Simulation summary

Compound  Space group  System  Functional  Remark  Result
hole in rutile GeO2 under strains of +1.3% and +1.3%  -  -  VASP (tuned hybrid, single points)  -  energy gain upon self-trapping 0.0851 eV; activation barrier for site-to-site hopping 0.293 eV; optical depth of the localised level 1.63 eV
Ru3OsSi2  P4/mmm, #123  -  r2SCAN  -  volume per atom 13 Å³ per atom
CsIF6  R-3, #148  -  vdW-DF-cx  -  density 3.93 g/cc; decomposition energy ΔEd (compound minus competing phases) -35 meV/atom
BP, doped with 10^18.6 cm⁻³ Be, grown at 1100 °C with anion share 0.4  -  -  VASP (PBEsol with hybrid band edges)  -  log10 p (cm^-3) 18.32; log10 of the compensating charge density in e/cm³ 13.51; supersaturation in energy terms -0.226 eV
KBi2CuTe4  P2/m, #10  -  r2SCAN  -  enthalpy of formation -0.4 eV atom⁻¹
BaNiO2  Cmcm, #63  interstitial H  the study of a defect (r²SCAN, against HSE06's band edges)  -  mid-gap defect formation energy in the most favourable chemical-potential limit 1.35 eV
Na3RhF6  P21/c, #14  (001)-oriented surface  r²SCAN+rVV10  -  γ_surf 0.7 J/m²
Zn2P2O7  C2/c  -  r2SCAN  -  magnetization M 0.0 μ_B/atom
ScAl3SiC4  P3m1, #156  -  r2SCAN  -  enthalpy of formation -0.4 eV atom⁻¹
four-coordinate vacancy in polar HfO2 at a relative chemical potential Δμ(O) of −4.13 eV  -  -  Ours   (r²SCAN, Freysoldt)  Fermi level 2 eV below the conduction edge  formation energy (E_form) 2.29 eV
GaSb, doped with 10^18.7 cm⁻³ Zn, grown at 400 °C with anion share 0.6 and 10^−1 bar of hydrogen, annealed at 400 °C  -  -  VASP (PBEsol)  -  log10 p (cm^-3) 18.89; acceptor binding energy 0.0105 eV; supersaturation in energy terms -0.646 eV
LaRuGa  P4/nmm, #129  -  r2SCAN  -  volume per atom 23 Å³ per atom